We ran r2SCAN meta-GGA on H migration by the interstitial mechanism in TiSi (Pnma) (remark: not checked against measurements) and found that its E_m along [010] (no ZPE) is 0.64 eV and its migration energy E_m along [010] including zero-point energy is 0.66 eV.